Computed values

compound	symmetry	system	method	N(E) within ~0.2 eV of E_F [states/eV per atom]
MoV2O6	P42/mnm	(001) facet, film 4.1 angstroms in thickness	HSEsol	0.310
MoTa	-	(001) slab, around 11 Å thick, {110} surface in the parent cubic setting	HLE17	0.734